Crystal  Case  Method  Remark  Gibbs energy rise at 25 °C (between the two points that set ωB97M-V's barrier) [kJ/mol]
cleavage of the Si–N bond in the silicon nitride model cluster Si(OH)3-NH2 by aqueous OH⁻ in the presence of N(CH3)4⁺  3 further explicit waters, etchant at 1 mol/L, its parts already together, associative path  B3LYP-D4/C-PCM  this method missed its lab check; ωB97M-V's Si-N barriers are far below those from measured etch rates  67.7
the aqueous oxidation of the Si-H bond of Si(OH)2F-H by HO2⁻  3 further explicit waters, etchant at 1 mol/L, multistep oxidation  B3LYP-D4/C-PCM  this method missed its lab check  46.7
aqueous cleavage of the Si-O bond of SiF3-OAs(OH)2 (a cluster model of arsenic-doped oxide) by F⁻  3 further explicit waters, etchant at 1 mol/L, associative path  B3LYP-D4/C-PCM  this method missed its lab check  35.4
oxidation of the Ga–As bond in the GaAs cluster model Ga(OH)2(H2O)-AsH2 by H2O2 in aqueous solution  2 further explicit waters, etchant at 1 mol/L, multistep oxidation  B3LYP-D4/C-PCM  this method missed its lab check; B3LYP-D4 and ωB97M-V disagree, so the saddle may be misplaced; the metal has fewer neighbors than in many solids, so may react far more easily than its film; the metal may hold too few waters; ωB97M-V's barriers on metals are below measured ones  64.5